DFT results

We ran PBEsol on the (110) facet of Ir4ZnAlB4 (C2/m) (5.7 Å thin film) and found that its DOS near E_F (about ±0.2 eV) is 0.609 states/eV per atom.
We ran PBEsol on the (001) surface of Ni (Fm-3m) (5.2 Å film) and found that its DOS near E_F (about ±0.2 eV) is 1.626 states/eV per atom, its near-E_F spin polarization is -79.33 % and its maximum spin magnetic moment on a single atom is 0.797 μB.
We ran revPBE on AuAg (R-3m) and found that its DOS near E_F (about ±0.2 eV) is 0.283 states/eV per atom and its mean Fermi speed is 13.53 10⁵ m/s.
We ran PBEsol on the (001) facet of NbS2 (niobium disulphide) (P4_2/mnm) (9.9 Å thin film) and found that its DOS near E_F (about ±0.2 eV) is 0.422 states/eV per atom.
We ran PBEsol on the (010) facet of GeSi3C (Cm) (5.3 Å thin film) and found that its DOS near E_F (about ±0.2 eV) is 0.251 states/eV per atom.
We ran PBE+D3(BJ) on a sheet of 2H-tantalum(IV) sulfide (1-layer) and found that its DOS near E_F (about ±0.2 eV) is 0.742 states/eV per atom.
When the (100) surface of TaVP2 (Imm2) (6.4 Å film) is calculated with PBEsol, the DOS near E_F (about ±0.2 eV) is 0.806 states/eV per atom.
We ran rSCAN on the (010) facet of WMoSi4 (P2_1/m) (9.0 Å thin film) and found that its DOS near E_F (about ±0.2 eV) is 0.407 states/eV per atom.
When a (001) film of NiO (nickel monoxide) (approximately 8 Å thick, with Mg on the outermost Ni sites) is calculated with PBE, the DOS near E_F (about ±0.2 eV) is 0.130 states/eV per atom, the near-E_F spin polarization is 1.17 % and the maximum spin magnetic moment on a single atom is 1.522 μB.
We ran PBE on the (110) facet of Fe2CoNi (P4/mmm) (6.1 Å thin film) and found that its DOS near E_F (about ±0.2 eV) is 0.864 states/eV per atom, its near-E_F spin polarization is -65.67 % and its maximum spin magnetic moment on a single atom is 2.875 μB.
We ran LDA on ZrMoN2 (P-6m2) and found that its DOS near E_F (about ±0.2 eV) is 0.545 states/eV per atom and its mean Fermi speed is 2.599 10⁵ m/s.
When D019 Ti3In (P63/mmc) is calculated with r2SCAN (remark: doubtful), the DOS near E_F (about ±0.2 eV) is 0.737 states/eV per atom.